First-principles data

hexagonal MnPt3 (No. 194), (0001) slab, thickness t = 4.5 Å / PBEsol / work function Φ 5.32 eV
TaPd2, thin (001)-oriented layer, thickness ≈ 12 Å, Ni substituted for the outermost Pd / TM / work function Φ 5.22 eV
orthorhombic Au2CuSn3 (No. 63), (110) slab, thickness t = 8.3 Å / HSE06 / work function Φ 4.43 eV
orthorhombic Zr3MoRu2Si3 (No. 38), (010) slab, thickness t = 17.7 Å / LDA / work function Φ 4.18 eV
tetragonal V2Pt3Zn (No. 123), (110) slab, thickness t = 3.8 Å / BEEF-vdW / work function Φ 4.96 eV
Ti3Pd7 (C2/m), (100) surface, 20.6 Å film / r2SCAN+SOC / work function Φ 3.56 eV
orthorhombic Mg2Rh3Si (No. 65), (010) slab, thickness t = 12.7 Å / r2SCAN / work function Φ 4.43 eV
tetragonal LaIr2Al2 (No. 129), (100) slab, thickness t = 8.5 Å / r2SCAN / work function Φ 3.97 eV
rhombohedral Sc3Zr2N4 (No. 166), (10-11) slab, thickness t = 11.0 Å / HISS / work function Φ 3.76 eV
hexagonal La6RuSn2 (No. 189), (10-10) slab, thickness t = 21.8 Å / HSE06 / work function Φ 2.40 eV
trigonal VMoP2 (No. 164), (10-10) slab, thickness t = 10.9 Å / r2SCAN / work function Φ 4.88 eV
tetragonal Y3ScAl4 (No. 123), (110) slab, thickness t = 7.4 Å / r2SCAN / work function Φ 3.72 eV
Mg2Co3Ga, (10-10) film, about 8 Å thick (on the ordered crystal's own axes), with Fe for the outermost Co / HSE06 (remark: doubtful) / work function Φ 3.60 eV
Ru2Co (P-6m2), (11-20) surface, 6.6 Å film / PBEsol / work function Φ 4.56 eV
hexagonal HfIrIn (No. 189), (10-10) slab, thickness t = 15.5 Å / r2SCAN+SOC / work function Φ 4.26 eV
Sc2RuIr, thin (110)-oriented layer, thickness ≈ 9 Å, Pt substituted for the outermost Ir / BEEF-vdW / work function Φ 4.31 eV